Simulation summary

Crystal & Functional & Remark & Rate per path of descending the step by a hop (25 °C) [s⁻¹] & Rate per path of descending the step by a hop (100 °C) [s⁻¹] & Rate per path of descending the step by a hop (250 °C) [s⁻¹] & Rate per path of descending the step by a hop (400 °C) [s⁻¹] \\
\hline
single Zr atom adsorbed at an A-type, square-microfaceted step of Ti(0001) & transition-state theory on PBEsol & the same calculation in r2SCAN+rVV10 missed its lab check on barriers; the program warned about an electronic state & 3e-15 & 6.9e-10 & 0.00089 & 2.2 \\
a single Nb adatom at an A step (with a square microfacet) of Pt(111) & transition-state theory on PBEsol & the same calculation in r2SCAN+rVV10 missed its lab check on barriers; the adatom is metastable, as it's lower once it enters or rearranges the surface & 6.3e-10 & 1.5e-05 & 1.5 & 860 \\
Mo adatom at a close-packed V(110) step & transition-state theory on RPBE with PBEsol's prefactor & the same calculation in r2SCAN+rVV10 missed its lab check on barriers; the adatom is metastable, as it's lower once it enters or rearranges the surface & 2.3e-13 & 2.5e-08 & 0.013 & 19 \\
single Ag atom adsorbed at an A-type, square-microfaceted step of Hf(0001) & transition-state theory on PBEsol & the same calculation in r2SCAN+rVV10 missed its lab check on barriers & 230 & 21000 & 3.8e+06 & 6.6e+07 \\
single Ru atom adsorbed at an A-type, square-microfaceted step of Re(0001) & transition-state theory on RPBE with r2SCAN+rVV10's prefactor & the same calculation in r2SCAN+rVV10 missed its lab check on barriers & 3.2e-05 & 0.088 & 740 & 110000 \\